Computed values

r2SCAN+D3(BJ)-ATM+SOC gives a neutral Au vacancy (V_Au) (site 3 of 3) in Ba3Au4 [R-3, No. 148] (28-atom cell) a density of states within about 0.4 eV of the Fermi level of 0.569 states/eV per atom.